{"compound": "calcite-type AlBO3", "system": "temperature: 300", "method": "r2SCAN", "phonon thermal conductivity κ_ph in the direction where it is highest, from the Boltzmann equation with r2SCAN at room temperature [W/(m K)]": 45.21, "directionally averaged lattice thermal conductivity κ_l at room temperature for a monoisotopic composition (Peierls–Boltzmann equation, r2SCAN) [W/(m K)]": 44.96, "r2SCAN BTE 4ph share of heat-carrying phonon scattering at room temperature [%]": 3.3, "r2SCAN BTE mean free path Λ_50 at 50% thermal conductivity accumulation at room temperature [nm]": 36.7, "BTE-calculated LTC along the a axis at room temperature using r2SCAN [W/(m K)]": 45.21, "phonon thermal conductivity along b at room temperature from r²SCAN Boltzmann transport calculations [W/(m K)]": 45.21}